* LiNaN6 (space group P2/m): DFT-r2SCAN electron effective mass m* 1.21 m_e
* MgAsTe2Br (space group C2/m): GAM (remark: doubtful: the gap is so narrow that the bands may be inverted) electron effective mass m* 0.26 m_e
* Ga4Tl4S6TeSe (space group Cm): DFT-r2SCAN electron effective mass m* 0.36 m_e
* Fr2As3 (space group Fmmm): DFT-HSE06 electron effective mass m* 0.43 m_e
* InTlSrBaI6 (space group R3): DFT-r2SCAN (remark: doubtful) electron effective mass m* 1.08 m_e
* Al2SiS (space group I-42d): DFT-r2SCAN electron effective mass m* 0.34 m_e
* SnCu2SSe2 (space group Cmc2_1): HISS electron effective mass m* 0.11 m_e
* Zr4I4BrCl3 (space group P1): rVV10 (remark: doubtful) electron effective mass m* 0.83 m_e
* Ga5InTeSeS4 (space group Cm): r2SCAN+D3(BJ) (remark: doubtful) electron effective mass m* 0.40 m_e
* Cd3S2O (space group Cc): optB88-vdW electron effective mass m* 0.08 m_e
* Al2RbKAs2O (space group P-1): DFT-PBEsol (remark: doubtful) electron effective mass m* 0.21 m_e
* Cs2CaH4 (space group I4/mmm): DFT-r2SCAN electron effective mass m* 0.64 m_e
* Pb2NaRbAs2 (space group P3m1): r2SCAN+rVV10 electron effective mass m* 0.29 m_e
* GeI2 (space group P63mc): DFT (LDA) electron effective mass m* 0.26 m_e
* SnKH (space group P2_1/m): DFT-r2SCAN electron effective mass m* 0.16 m_e
* HgRb2GeSe4 (space group I-42m): DFT (LDA) electron effective mass m* 0.46 m_e